Computed values

Ti4AlN2 (Cmcm, no. 63) by r2SCAN -> single-crystal elastic constant C11 331 GPa, single-crystal elastic constant C12 117 GPa, single-crystal elastic constant C13 115 GPa, single-crystal elastic constant C22 301 GPa, single-crystal elastic constant C23 127 GPa, single-crystal elastic constant C33 312 GPa